We ran LDA on BiInO2Te [I4mm] and found that its near-Fermi-level density of states (DOS, window half-width ≈ 0.2 eV) is 0.205 states/eV per atom.
When TaAl [P4/mmm] is calculated with rSCAN, the near-Fermi-level density of states (DOS, window half-width ≈ 0.2 eV) is 0.395 states/eV per atom and the mean magnitude of the group velocity on the Fermi surface is 5.906 10⁵ m/s.
We ran LDA on CuCoAl₂ [P4/mmm, No. 123] and found that its near-Fermi-level density of states (DOS, window half-width ≈ 0.2 eV) is 0.468 states/eV per atom, its mean magnitude of the group velocity on the Fermi surface is 4.576 10⁵ m/s, its isotropic shear modulus μ (Hill approximation) is 81.36 GPa, its VRH Young's modulus is 210.4 GPa, its single-crystal elastic constant C11 is 245.8 GPa and its single-crystal elastic constant C12 is 131.1 GPa.
When η2-AlCu (biaxial ε_∥ = +1.2%, (001) plane) is calculated with PW91, the near-Fermi-level density of states (DOS, window half-width ≈ 0.2 eV) is 0.204 states/eV per atom.